When a H interstitial defect in orthorhombic ordered WSe0.5S1.5 (space group Cmce) is calculated with the study of a defect (r2SCAN+rVV10, against HSE06's band edges), the energy of formation of the defect with the Fermi energy at the gap centre, in the growth limit that favours it is 2.07 eV.